Calculated properties

non-crystalline In–Ga–Zn oxide with [In]:[Ga]:[Zn] = 4:2:3, O atom (bonded to 3 In and 1 Zn; 3.35 Å from the defect) at interstitial H (charge -1; as a hydroxyl; nearest metals In at 2.6 Å, In at 2.8 Å, Zn at 2.8 Å, In at 2.9 Å and Zn at 3.0 Å) / HSE06 on r2SCAN geometries (remark: such values missed their lab check; a learned potential made the glass; it may ionize in a larger cell; metals trap two of the electrons, and in HSE06 such forms are almost never as stable as charge +1) / ¹⁷O C_Q: 2.78 MHz
amorphous Ga2O3, O atom (bonded to 3 Ga at 1.88 to 1.90 Å) (the 3rd highest in coupling of 3 such), no defects, quench #1 / r2SCAN with semicore states (remark: such values missed their lab check; a learned potential made the glass; the sign means little, as η is near 1) / ¹⁷O C_Q: -3.30 MHz
amorphous InGaZnO4, O atom (bonded to 1 In, 1 Ga and 1 Zn; 3.74 Å from the defect) at an O vacancy holding one H (charge -1; as H on metal; the missing O was bonded to 2 In and 1 Ga; nearest metals Ga at 2.1 Å, Ga at 2.3 Å, In at 2.6 Å, In at 2.8 Å and In at 3.5 Å) / LAK on r2SCAN geometries (remark: such values missed their lab check; a learned potential made the glass; it may ionize in a larger cell; metals trap two of the electrons, and in HSE06 such forms are almost never as stable as charge +1) / ¹⁷O C_Q: 4.03 MHz
amorphous In-Zn oxide (In:Zn = 5:1), O atom (bonded to 4 In at 2.11 to 2.38 Å), defect-free, quenched sample 1 / r2SCAN with semicore states (remark: such values missed their lab check; a learned potential made the glass) / ¹⁷O C_Q: -2.24 MHz
a-In-Zn-O (cation ratio In:Zn = 1:2), O atom (of a hydroxyl; neighbours Zn at 2.03 Å (which has 4 O), In at 2.20 Å (6 O); H at 0.985 Å; 0.99 Å from the defect) at interstitial H (charge -1; as a hydroxyl; nearest metals Zn at 2.4 Å, In at 2.4 Å, In at 2.8 Å, Zn at 3.0 Å and In at 3.0 Å) / LAK on r2SCAN geometries (remark: such values missed their lab check; a learned potential made the glass; it may ionize in a larger cell; metals trap two of the electrons, and in HSE06 such forms are almost never as stable as charge +1; the sign means little, as η is near 1) / ¹⁷O C_Q: -5.88 MHz / EFG asymmetry parameter η: 0.96
amorphous In-Ga-Zn oxide (In:Ga:Zn = 4:1:1), O atom (bonded to 2 In and 1 Ga; 3.09 Å from the defect) at an O vacancy holding one H (charge -1; as H on metal; the missing O was bonded to 1 In and 2 Ga; nearest metals Zn at 1.7 Å, In at 1.8 Å, In at 2.3 Å, In at 2.4 Å and Ga at 3.5 Å) / r²SCAN (remark: such values missed their lab check; a learned potential made the glass; metals trap two of the electrons, and in HSE06 such forms are almost never as stable as charge +1) / ¹⁷O C_Q: 3.75 MHz / EFG asymmetry parameter η: 0.81
non-crystalline In–Ga–Zn oxide with [In]:[Ga]:[Zn] = 3:1:2, O atom (bonded to 2 In and 1 Zn; to 2 In and 2 Zn without the defect; 1.65 Å from the defect) at an O vacancy holding two H (charge +2; as one H on metal and a hydroxyl; the missing O was bonded to 2 In and 1 Ga; nearest metals In at 2.1 Å, In at 2.4 Å, Ga at 2.4 Å, Ga at 3.2 Å and Zn at 3.5 Å) / LAK on r2SCAN geometries (remark: such values missed their lab check; a learned potential made the glass; the sign means little, as η is near 1) / ¹⁷O C_Q: 3.78 MHz
non-crystalline In–Ga–Zn oxide with [In]:[Ga]:[Zn] = 2:1:1, O atom (bonded to 1 In, 1 Ga and 1 Zn at 1.83 to 2.07 Å), no defects, quench #6 / r²SCAN (remark: such values missed their lab check; a learned potential made the glass) / ¹⁷O C_Q: 4.15 MHz / EFG asymmetry parameter η: 0.78
non-crystalline In–Ga–Zn oxide with [In]:[Ga]:[Zn] = 10:1:1, O atom (bonded to 3 In; 3.21 Å from the defect) at interstitial H (charge -1; as a hydroxyl; nearest metals Ga at 2.4 Å, In at 2.8 Å, In at 3.0 Å, In at 3.1 Å and In at 3.1 Å) / r²SCAN (remark: such values missed their lab check; a learned potential made the glass; metals trap two of the electrons, and in HSE06 such forms are almost never as stable as charge +1; includes a lasting rearrangement of the glass) / ¹⁷O C_Q: 4.99 MHz / EFG asymmetry parameter η: 0.38
amorphous In-Ga-Zn oxide (In:Ga:Zn = 1:1:2), O atom (bonded to 2 Ga and 1 Zn at 1.85 to 2.06 Å), defect-free, quenched sample 3 / LAK on r2SCAN geometries (remark: such values missed their lab check; a learned potential made the glass) / ¹⁷O C_Q: 1.59 MHz
a-In-Ga-O (cation ratio In:Ga = 3:1), O atom (bonded to 4 In at 2.14 to 2.47 Å), no defects, quench #2 / LAK on r2SCAN geometries (remark: such values missed their lab check; a learned potential made the glass) / ¹⁷O C_Q: -1.73 MHz
amorphous In-Ga-Zn oxide (In:Ga:Zn = 1:3:6), O atom (bonded to 2 In and 1 Zn; to 1 In, 1 Ga and 2 Zn without the defect; 2.15 Å from the defect) at an O vacancy holding one H (charge +1; as H on metal; the missing O was bonded to 2 In, 1 Ga and 1 Zn; nearest metals In at 1.8 Å, Zn at 2.2 Å, Ga at 2.2 Å, In at 2.5 Å and Zn at 3.4 Å) / HSE06 on r2SCAN geometries (remark: such values missed their lab check; a learned potential made the glass; includes a lasting rearrangement of the glass) / ¹⁷O C_Q: 5.25 MHz
a-In-Ga-O (cation ratio In:Ga = 1:1), O atom (bonded to 3 In and 1 Ga; 3.60 Å from the defect) at an O vacancy (charge 0; the missing O was bonded to 3 In; nearest metals In at 1.7 Å, In at 1.9 Å, In at 2.6 Å, Ga at 3.4 Å and Ga at 3.5 Å) / r²SCAN (remark: such values missed their lab check; a learned potential made the glass) / ¹⁷O C_Q: 1.92 MHz / EFG asymmetry parameter η: 0.13
amorphous In2O3, O atom (bonded to 4 In; 3.31 Å from the defect) at interstitial H (charge +1; as a hydroxyl; nearest metals In at 2.5 Å, In at 2.5 Å, In at 2.6 Å, In at 2.7 Å and In at 2.8 Å) / LAK on r2SCAN geometries (remark: such values missed their lab check; a learned potential made the glass) / ¹⁷O C_Q: -1.59 MHz
non-crystalline In–Ga–Zn oxide with [In]:[Ga]:[Zn] = 5:1:3, O atom (bonded to 1 In, 1 Ga and 2 Zn; 3.98 Å from the defect) at interstitial H (charge -1; as a hydroxyl; nearest metals Zn at 2.4 Å, Ga at 2.5 Å, In at 2.6 Å, In at 2.7 Å and In at 2.8 Å) / r²SCAN (remark: such values missed their lab check; a learned potential made the glass; metals trap two of the electrons, and in HSE06 such forms are almost never as stable as charge +1) / ¹⁷O C_Q: 3.29 MHz / EFG asymmetry parameter η: 0.79
non-crystalline In–Ga–Zn oxide with [In]:[Ga]:[Zn] = 2:2:1, O atom (bonded to 1 In, 2 Ga and 1 Zn; 2.75 Å from the defect) at interstitial H (charge -1; as H on metal; nearest metals Ga at 1.6 Å, In at 2.7 Å, Zn at 2.8 Å, In at 3.1 Å and Ga at 3.5 Å) / HSE06 on r2SCAN geometries (remark: such values missed their lab check; a learned potential made the glass; usually not the lowest form at this charge; includes a lasting rearrangement of the glass; the sign means little, as η is near 1) / ¹⁷O C_Q: -2.15 MHz
non-crystalline In–Ga–Zn oxide with [In]:[Ga]:[Zn] = 2:1:3, O atom (bonded to 1 In, 2 Ga and 1 Zn at 1.96 to 2.28 Å), no defects, quench #1 / r2SCAN with semicore states (remark: such values missed their lab check; a learned potential made the glass) / ¹⁷O C_Q: 2.02 MHz
non-crystalline In–Ga–Zn oxide with [In]:[Ga]:[Zn] = 5:1:6, O atom (bonded to 1 In and 3 Zn; 3.30 Å from the defect) at an O vacancy (charge +2; the missing O was bonded to 1 In, 1 Ga and 2 Zn; nearest metals Zn at 2.0 Å, Ga at 2.1 Å, In at 2.3 Å, Zn at 2.8 Å and Zn at 3.0 Å) / LAK on r2SCAN geometries (remark: such values missed their lab check; a learned potential made the glass) / ¹⁷O C_Q: 4.08 MHz
a-Ga-Zn-O (cation ratio Ga:Zn = 2:1), O atom (bonded to 1 Ga and 2 Zn; 3.00 Å from the defect) at interstitial H (charge +1; as a hydroxyl; nearest metals Ga at 2.2 Å, Ga at 2.3 Å, Ga at 2.6 Å, Ga at 2.8 Å and Ga at 3.4 Å) / HSE06 on r2SCAN geometries (remark: such values missed their lab check; a learned potential made the glass) / ¹⁷O C_Q: 5.43 MHz
non-crystalline In–Ga–Zn oxide with [In]:[Ga]:[Zn] = 1:1:4, O atom (bonded to 1 In and 3 Zn at 1.94 to 2.13 Å), no defects, quench #1 / LAK on r2SCAN geometries (remark: such values missed their lab check; a learned potential made the glass) / ¹⁷O C_Q: 3.55 MHz
a-In-Ga-O (cation ratio In:Ga = 1:2), O atom (bonded to 2 In and 1 Ga; 3.19 Å from the defect) at an O vacancy (charge +2; the missing O was bonded to 4 In; nearest metals In at 2.0 Å, In at 2.2 Å, In at 2.5 Å, Ga at 3.2 Å and In at 3.5 Å) / HSE06 on r2SCAN geometries (remark: such values missed their lab check; a learned potential made the glass; includes a lasting rearrangement of the glass) / ¹⁷O C_Q: 4.92 MHz
non-crystalline In–Ga–Zn oxide with [In]:[Ga]:[Zn] = 1:3:2, O atom (bonded to 3 Ga at 1.83 to 1.88 Å), no defects, quench #1 / r²SCAN (remark: such values missed their lab check; a learned potential made the glass) / ¹⁷O C_Q: 5.32 MHz / EFG asymmetry parameter η: 0.20
a-Ga-Zn-O (cation ratio Ga:Zn = 1:2), O atom (bonded to 2 Ga and 1 Zn; 2.72 Å from the defect) at an O vacancy holding one H (charge +1; as H on metal; the missing O was bonded to 2 Ga and 2 Zn; nearest metals Ga at 1.7 Å, Zn at 2.5 Å, Zn at 2.7 Å, Zn at 3.4 Å and Ga at 3.6 Å) / r²SCAN (remark: such values missed their lab check; a learned potential made the glass; includes a lasting rearrangement of the glass) / ¹⁷O C_Q: 5.21 MHz / EFG asymmetry parameter η: 0.63
a-In-Zn-O (cation ratio In:Zn = 2:1), O atom (bonded to 4 In; 4.00 Å from the defect) at an O vacancy holding two H (charge 0; as two H on metals; the missing O was bonded to 4 In; nearest metals In at 2.1 Å, In at 2.2 Å, In at 2.7 Å, In at 3.0 Å and In at 3.5 Å) / LAK on r2SCAN geometries (remark: such values missed their lab check; a learned potential made the glass; the structure isn't a minimum in HSE06) / ¹⁷O C_Q: 1.77 MHz